Computed values

GGA-PBEsol run on Cd2SnSe3 [P-3m1] finished: volume = 24 Å3/atom
GGA-PBEsol run on Ag1 Au4 Sn1 [C2/m, No. 12] finished: volume = 18 Å3/atom
MACE-MPA-0+D3(BJ) (machine-learned potential) run on Sn3PtS2Se6 [P2/m] finished: volume = 24 Å3/atom
GAM run on Pb2SeTe [R-3m] finished: volume = 35 Å3/atom